Calculated properties

| compound | symmetry | system | functional | index of refraction n(λ → ∞) at the independent-particle level | zero-frequency birefringence at the independent-particle level | experiment |
|---|---|---|---|---|---|---|
| antifluorite Li2S | Fm-3m | gap: HSE06, wavelength: 589, thickness: 500 | r2SCAN with independent particles and HSE06's gap, at long wavelengths | 1.94 | 0.000 | - |
| rutile (TiO₂) | - | gap: HSE06, wavelength: 589, thickness: 500 | r2SCAN+rVV10 with independent particles and HSE06's gap, at long wavelengths | 2.45 | 0.178 | refractive index = 2.903 (rutile, at 589 nm, higher of two principal indices), size of the birefringence = 0.287 (rutile, visible) |